crystal & symmetry & system & method & remark & result \\
\hline
bare Co(0001) & - & N atom (in C6H18N3Ti; bonded to 2 C and Ti; one of 2 alike) of the adsorbed product of the step Ti(NMe2)4 → Ti(NMe2)3* + NMe2*, coverage 1.19 per nm² & r²SCAN on r²SCAN+rVV10 geometries & the product may have lower forms & ground-state q_Bader(N) -1.24 e; peak-to-peak variation of the initial-state nitrogen 1s shift among like atoms 0.07 eV \\
wurtzite AlN & P63mc & C on N's site next to Sc on Al's site, charge +3 & DFT-r2SCAN & - & Bader charge of one N atom 2.9 Å from the defect center (higher value of the 2 types at that distance) -2.25 e; Bader charge of one N atom 3.0 Å from the defect center -2.22 e; Bader charge of one N atom 3.1 Å from the defect center -2.37 e; mean Bader charge per atom for 2 N atoms lying 3.4 Å from the defect center -2.38 e; Bader charge of one Al atom 3.5 Å from the defect center 2.40 e; Bader charge of one N atom 3.5 Å from the defect center -2.37 e \\